{"formula": "Hf6Se10TeS", "case": "sheet", "xc": "PET-MAD-S 1.6+D3(BJ) (machine-learned potential)", "enthalpy of mixing from the two-dimensional end members Hf3Se5Te and Hf3Se5S of the same structure type [meV atom⁻¹]": -0.704}